Crystal & Case & Theory & Remark & Result \\
\hline
luzonite AlGa$_3$As$_4$ & strontium atom occupying an aluminum lattice site (Sr$_{Al}$), ordered alloy & r²SCAN with HSE06 band edges & a lower state may be missing; a further charge may be stable; this method missed its lab check & highest thermodynamically stable charge state 0.00 e; lowest stable charge state -1 e \\
planar-constrained hexagonal h-GaN with 16.7% of the cations replaced by Ca and 16.7% by Si & epitaxially strained to the (0001) plane of the wurtzite phase at -2% biaxial strain, single Ga$_{32}$Ca$_8$Si$_8$N$_{48}$ SQS & HSE06 on r²SCAN+rVV10 geometries & not checked against measurements & energy of the highest occupied state measured from the wurtzite film's, with the anions as the common reference 0.09 eV; lowest unoccupied level with respect to that of the wurtzite film, using the anions for alignment -0.79 eV \\
clean rutile GeO$_2$(110) & ordered monolayer of the thiol C4H10S (R-SH → RS* + H*, R = butyl, H* on a surface anion) & optB88-vdW on rev-vdW-DF2 geometries & not checked against measurements; sensitive to the slab's thickness; a small difference, which magnifies errors; at one density or more, not every molecule is bonded to the surface; at one density or more, protons moved, so the layer isn't quite the equation's product & differential reaction energy per molecule from 3.74 to 4.20 molecules/nm² (negative = favorable) -1.3 eV \\
bare Ir(111) & C atom (bonded to 3 H and C; one of 9 alike) of intact adsorbed Ta(NtBu)(NEt2)3, coverage 0.63 per nm² & RPBE ΔSCF on r²SCAN+rVV10 geometries & not checked against measurements; a charge-transfer final state, so the main line may lie higher & core-level C 1s binding-energy shift (relative to C bonded to 3 H and C in gaseous Ta(NtBu)(NEt2)3, a mean over 9 such atoms, after adding the adsorbate-free surface's work function) 0.26 eV \\
individual Zn adatom on the (2×1) reconstruction of Ge(100) with all dimer atoms singly H-terminated & - & GGA-PBEsol & the same calculation in r2SCAN+rVV10 missed its lab check on metal adatoms & adatom adsorption energy, E$_{ads}$ = E(slab+atom) − E(slab) − E(atom) -0.342 eV \\
InAlP$_2$ (P-4m2) with 3.12% of the P sites occupied by C (6.8×10²⁰ cm⁻³) & ordered alloy, neutral dopants in a periodic supercell, undoped r2SCAN lattice parameters, without SOC & HSE06 on r²SCAN geometries & not checked against measurements & free holes per dopant 1; computed host E$_g$ without dopants 2.266 eV \\
amorphous indium gallium zinc oxide with an atomic ratio of In:Ga:Zn = 2:1:2 & Zn atom (bonded to 4 O; 3.40 Å from the defect) at an O vacancy holding one H (charge +1; as H on metal; the missing O was bonded to 2 In and 1 Ga; nearest metals In at 2.0 Å, Ga at 2.0 Å, In at 2.1 Å, Ga at 3.2 Å and Zn at 3.6 Å) & LAK on r²SCAN geometries & such values missed their lab check; a learned potential made the glass; includes a lasting rearrangement of the glass & ⁶⁷Zn quadrupole coupling constant (C_Q) -20.6 MHz \\
Ga vacancy with added 3 H near the interface of pseudomorphic Al0.25Ga0.75N on GaN(0001) & 4.2 Å into the Al0.25Ga0.75N from interface 1, the Ga face, (0001), of GaN against Al0.25Ga0.75N & HISS & one site in one model; not checked against measurements & total detachment energy of 3 H to free atoms at unchanged charge state 0 14.49 eV; E$_b$ relative to 3 isolated H atoms (E$_b$ > 0 if bound), E$_F$ at midgap of GaN 14.15 eV; binding energy of 3 H atoms with respect to free atoms, positive for bound, Fermi level at the GaN conduction-band edge 8.88 eV \\